First-principles data

crystal, symmetry, theory, result
Ti2IrPt, Cmmm, r²SCAN, Ir-site V_zz -11.6 ×10²¹ V/m²; EFG asymmetry parameter η at the Ir site 0.18
MoCrCoIr, Pmmm, r²SCAN, Mo-site V_zz 1.42 ×10²¹ V/m²; EFG asymmetry parameter η at the Mo site 0.53; abs(C_Q) for Mo 0.753 MHz; highest-frequency Mo NQR line 0.215 MHz
HgIn8, I4/mmm, r²SCAN, Hg-site V_zz 2.11 ×10²¹ V/m²; EFG asymmetry parameter η at the Hg site 0.00; abs(C_Q) for Hg 19.7 MHz; highest-frequency Hg NQR line 9.87 MHz
ordered SrMg0.5Zn0.5Au, Ibam, r²SCAN, Au-site V_zz 6.24 ×10²¹ V/m²; EFG asymmetry parameter η at the Au site 0.34; abs(C_Q) for Au 82.5 MHz; highest-frequency Au NQR line 42.1 MHz
Y2NiIrAl4, Amm2, r²SCAN, Ir-site V_zz -1.88 ×10²¹ V/m²; EFG asymmetry parameter η at the Ir site 0.79
Cu3AuZn3, P-1, r²SCAN, Au-site V_zz 3.06 ×10²¹ V/m²; EFG asymmetry parameter η at the Au site 0.85; abs(C_Q) for Au 40.5 MHz; highest-frequency Au NQR line 22.6 MHz
HgGaAlSe2S2, C2, r²SCAN+rVV10, Hg-site V_zz -6.97 ×10²¹ V/m²; EFG asymmetry parameter η at the Hg site 0.77; abs(C_Q) for Hg 65.2 MHz; highest-frequency Hg NQR line 35.7 MHz
Sc3TiPt4, I4/mmm, r²SCAN, Pt-site V_zz 6.56 ×10²¹ V/m²; EFG asymmetry parameter η at the Pt site 0.51
TlMnGeCl6, P312, r²SCAN+U+rVV10, Ge-site V_zz 0.062 ×10²¹ V/m²; abs(C_Q) for Ge 0.294 MHz; highest-frequency Ge NQR line 0.049 MHz
PtSi2, Cmce, r²SCAN, Pt-site V_zz 4.16 ×10²¹ V/m²; EFG asymmetry parameter η at the Pt site 0.46
LaAu4Ga4, P4_2/nmc, r²SCAN, Au-site V_zz -8.75 ×10²¹ V/m²; EFG asymmetry parameter η at the Au site 0.62
Sc5Ir4Pd, P4/mmm, r²SCAN, Pd-site V_zz -0.55 ×10²¹ V/m²; abs(C_Q) for Pd 8.83 MHz; highest-frequency Pd NQR line 2.65 MHz
Sc3Au2Al4, C2/m, r²SCAN, Au-site V_zz 27.8 ×10²¹ V/m²; EFG asymmetry parameter η at the Au site 0.27; abs(C_Q) for Au 367 MHz; highest-frequency Au NQR line 186 MHz
Na2HgGe2S6, Cc, r²SCAN, Hg-site V_zz -6.39 ×10²¹ V/m²; EFG asymmetry parameter η at the Hg site 0.14; abs(C_Q) for Hg 59.8 MHz; highest-frequency Hg NQR line 30.0 MHz
BiHgCl3, P-1, r²SCAN+rVV10, Hg-site V_zz -26.6 ×10²¹ V/m²; EFG asymmetry parameter η at the Hg site 0.43
CaPt2ZnAl, I-4m2, r²SCAN, Pt-site V_zz -22.3 ×10²¹ V/m²; EFG asymmetry parameter η at the Pt site 0.05
Mg3Pt2AuGa3, P-62m, r²SCAN, Au-site V_zz 24.1 ×10²¹ V/m²; EFG asymmetry parameter η at the Au site 0.00; abs(C_Q) for Au 319 MHz; highest-frequency Au NQR line 160 MHz
Ag2AuAl, P4/nmm, r²SCAN, Au-site V_zz 2.05 ×10²¹ V/m²; EFG asymmetry parameter η at the Au site 0.00; abs(C_Q) for Au 27.0 MHz; highest-frequency Au NQR line 13.5 MHz
Sc2RuGa3, P6_3/mmc, r²SCAN, Sc-site V_zz 2.24 ×10²¹ V/m²; abs(C_Q) for Sc 11.9 MHz; highest-frequency Sc NQR line 2.55 MHz; Ru-site V_zz 0.40 ×10²¹ V/m²
Zr2NbPt, Ama2, r²SCAN, Pt-site V_zz -2.99 ×10²¹ V/m²; EFG asymmetry parameter η at the Pt site 0.11
Fe4Pt5Au, P4/mmm, r²SCAN, Au-site V_zz 2.24 ×10²¹ V/m²; EFG asymmetry parameter η at the Au site 0.00; abs(C_Q) for Au 29.6 MHz; highest-frequency Au NQR line 14.8 MHz
Ba3SrIr, Cc, r²SCAN+rVV10, Sr-site V_zz -4.12 ×10²¹ V/m²; EFG asymmetry parameter η at the Sr site 0.11; abs(C_Q) for Sr 30.4 MHz; highest-frequency Sr NQR line 5.06 MHz; Ir-site V_zz -6.39 ×10²¹ V/m²; EFG asymmetry parameter η at the Ir site 0.70
Sr2AuZn, Amm2, r²SCAN, Au-site V_zz 16.8 ×10²¹ V/m²; EFG asymmetry parameter η at the Au site 0.80; abs(C_Q) for Au 222 MHz; highest-frequency Au NQR line 122 MHz
La2Pt6Ge, C2/m, r²SCAN, La-site V_zz 2.13 ×10²¹ V/m²; EFG asymmetry parameter η at the La site 0.62; abs(C_Q) for La 10.6 MHz; highest-frequency La NQR line 2.18 MHz
TmOsB2, Pnma, r²SCAN, Os-site V_zz 16.9 ×10²¹ V/m²; EFG asymmetry parameter η at the Os site 0.69; abs(C_Q) for Os 352 MHz; highest-frequency Os NQR line 190 MHz; B-site V_zz 0.38 ×10²¹ V/m²
Y2PdPtGa4, Amm2, r²SCAN, Pt-site V_zz 12.0 ×10²¹ V/m²; EFG asymmetry parameter η at the Pt site 0.47
La4Al3Sn, Pmm2, r²SCAN, Sn-site V_zz -7.31 ×10²¹ V/m²; EFG asymmetry parameter η at the Sn site 0.54
Na2SrHgBr6, R3, r²SCAN+rVV10, Hg-site V_zz 1.48 ×10²¹ V/m²; EFG asymmetry parameter η at the Hg site 0.00
HfZrAuN, Cmcm, r²SCAN, Au-site V_zz 27.2 ×10²¹ V/m²; EFG asymmetry parameter η at the Au site 0.01; abs(C_Q) for Au 360 MHz; highest-frequency Au NQR line 180 MHz
LaPtCu2, R3m, r²SCAN, Pt-site V_zz 24.8 ×10²¹ V/m²; EFG asymmetry parameter η at the Pt site 0.00
Na4CoIr3S8, R-3m, r²SCAN, Ir-site V_zz 10.7 ×10²¹ V/m²; EFG asymmetry parameter η at the Ir site 0.61
MoNi2Ir, I-4m2, r²SCAN, Mo-site V_zz -0.72 ×10²¹ V/m²; abs(C_Q) for Mo 0.381 MHz; highest-frequency Mo NQR line 0.114 MHz; Ir-site V_zz -4.63 ×10²¹ V/m²; EFG asymmetry parameter η at the Ir site 0.00